DFT results

Cs4PbSnSe6 (space group Cm) (+2% biaxial strain in the (001) plane) was studied in PBE, where its maximum first-shell bond length around cesium equals 4.562 Å and its out-of-plane strain ε_⊥ for the (001) orientation equals -1.292 %.